Simulation summary

Sc$_{2}$GeSi in Amm2, -0.5% biaxial strain in the (001) plane by PBE → density of states within about 0.2 eV of the Fermi level 0.498 states/eV per atom, mean Fermi velocity 4.443 10⁵ m/s, energy relative to the unstrained cell 0.707 meV/atom, mean in-plane stress, positive in tension -1.242 GPa
W$_{2}$Al in P4$_{2}$/mnm, +0.5% biaxial strain in the (110) plane by PET-OMat-S (machine-learned potential) → energy relative to the unstrained cell 1.070 meV/atom, mean in-plane stress, positive in tension 2.256 GPa
Cd2SSe in Pm, -0.5% uniaxial strain along [100] by PBEsol → lattice constant a 7.269 Å, lattice constant b 4.227 Å, lattice constant c 13.77 Å, density 5.273 g/cm³, mean distance to the nearest neighbour 2.552 Å, shortest distance from Cd to its first shell of neighbours 2.520 Å
Hf$_{2}$Ti$_{3}$N$_{5}$ in C2/m, -1% biaxial strain in the (001) plane by PBEsol → density of states within about 0.2 eV of the Fermi level 0.390 states/eV per atom, energy relative to the unstrained cell 4.023 meV/atom, mean in-plane stress, positive in tension -6.040 GPa
Ba2H6CoO6 in P21/c, +3.6% biaxial strain in the (010) plane by SevenNet-l3i5 (machine-learned potential) → energy relative to the unstrained cell 4.313 meV/atom, mean in-plane stress, positive in tension 1.581 GPa
Nb$_{2}$Mo$_{4}$Co$_{7}$ in R3m by r2SCAN → density of states within about 0.4 eV of the Fermi level 1.011 states/eV per atom, spin polarisation near the Fermi level -20.23 %, largest spin moment on one atom 1.914 μB
Sc2F3Br3 in R3 by r²SCAN+D3(BJ) → calculated smallest direct gap 3.560 eV
HfTiS$_{4}$ in P-3m1 by r²SCAN+D3(BJ)-ATM → shear modulus (Hill average) 27.37 GPa, Young's modulus (Hill average) 66.34 GPa, elastic constant C11 151.6 GPa, elastic constant C12 29.32 GPa, elastic constant C13 7.84 GPa
Ni4N in P-43m by PBE → volume 11 Å³/atom
GaB$_{3}$N$_{2}$As$_{2}$ in Amm2 by PBEsol → formation energy 0.2 eV/atom
InGaNAs in P3m1, -1.2% uniaxial strain along [11-20] by PBEsol → density of states within about 0.2 eV of the Fermi level 0.122 states/eV per atom, energy relative to the unstrained cell 0.681 meV/atom, uniaxial stress, positive in tension -1.015 GPa
CdZn$_{3}$O$_{4}$ in P3m1 by PBEsol → formation energy -1.3 eV/atom